Computed values

| crystal | case | functional | remark | out-of-plane IR intensity per cell [km/mol] |
|---|---|---|---|---|
| Si2N2O (amorphous surface, NH2: 1.7 nm⁻², OH: 3.4 nm⁻², NH: 3.4 nm⁻²) | band of the O-H stretch of OH bonded to Si (the higher in wavenumber of 2 such; one mode per cell), supercell cross-section 1.2 nm² | PBEsol | not checked against measurements; one small patch, and a learned potential made the glass | 4.1 |